elemental silicon in Fd-3m, #227, Mo_Si at the extrinsic Frank partial, Burgers vector 1/3⟨111⟩, line along ⟨110⟩, fault plane (111), core structure: 5/7 ring, with every atom fourfold, one defect per 15.4 Å of line / HSE06 on r²SCAN geometries (remark: the same calculation in r2SCAN missed its lab check) / segregation energy to the dislocation for charge state 0, sign chosen so that positive means attraction 1.59 eV
carborundum in F-43m, #216, B_i at the C-terminated core of the 90° Shockley partial, Burgers vector 1/6⟨112⟩, line along ⟨110⟩, glide plane (111), core structure: glide set, with the double-period reconstruction, one defect per 12.3 Å of line / HSE06 on r²SCAN geometries (remark: the same calculation in r2SCAN missed its lab check in Si) / binding energy to the dislocation (positive = attractive) for a mid-gap Fermi level, charge state +1 at the core and +3 in the bulk 4.20 eV / segregation energy to the dislocation for charge state +1, sign chosen so that positive means attraction 4.94 eV
wolfram in Im-3m, #229, Fe substituting for W at a ⟨100⟩ edge dislocation, dislocation with b = ⟨100⟩ lying along ⟨011⟩ in the (011) slip plane, defect–image distance 8.9 Å along the line / r²SCAN on PBEsol geometries (remark: this method missed its lab check; relaxed with another moment than this method's) / Eb to the dislocation, positive if attractive 1.67 eV
GaAs in F-43m, interstitial F at the As core of the 90° Shockley partial, Burgers vector 1/6⟨112⟩, line along ⟨110⟩, glide plane (111), core structure: glide set, with the double-period reconstruction, one defect per 16.0 Å of line / HSE06 on r²SCAN geometries (remark: the same calculation in r2SCAN missed its lab check in Si; includes the potential of a charged line, which depends on the cell) / segregation energy to the dislocation for charge state -1, sign chosen so that positive means attraction 1.00 eV
carbon in Fd-3m, #227, Si substituting for C at the 30° Shockley partial, Burgers vector 1/6⟨112⟩, line along ⟨110⟩, glide plane (111), core structure: glide set, with its core atoms paired along the line, one defect per 10.1 Å of line / DFT (r2SCAN) (remark: this method missed its lab check in Si) / segregation energy to the dislocation for charge state 0, sign chosen so that positive means attraction 1.75 eV
aluminium nitride in P63mc, #186, substitutional S on the N site at a pure-screw threading dislocation (b = c), pure screw, b = [0001] along its own line, minimum-energy core found, single defect in a cell 10.0 Å long along the line / HSE06 on r²SCAN geometries (remark: the same calculation in r2SCAN missed its lab check in Si) / binding energy to the dislocation (positive = attractive) at a Fermi level 1.8 eV above the VBM 3.11 eV / binding energy to the dislocation (positive = attractive) at a Fermi level 3.94 eV above the VBM 3.28 eV
indium monophosphide in F-43m, #216, C_In at the P core of the 90° Shockley partial dislocation, Burgers vector 1/6⟨112⟩, line along ⟨110⟩, glide plane (111), core structure: glide set, with the double-period reconstruction, one defect per 16.7 Å of line / DFT (r2SCAN) (remark: this method missed its lab check in Si) / binding energy to the dislocation (positive = attractive) at a Fermi level 0.49 eV above the VBM 0.92 eV / binding energy to the dislocation (positive = attractive) at a Fermi level 1.03 eV above the VBM 1.67 eV
gallium mononitride in P63mc, #186, Na interstitial at an a-type TED, Burgers vector 1/3⟨11-20⟩, line along [0001], glide plane (1-100), core structure: 5/7 ring, one defect per 10.4 Å of line / DFT (r2SCAN) (remark: this method missed its lab check in Si) / segregation energy to the dislocation for charge state +1, sign chosen so that positive means attraction 3.33 eV